First-principles data

[rev-vdW-DF2] H₂O* on O-precovered Rh(211), 7.5 O nm⁻², slab cell with a surface area of 1.07 nm²: minimum adsorbate–surface O–Rh distance = 2.25 Å, O–H bond distance in the adsorbate = 0.98 Å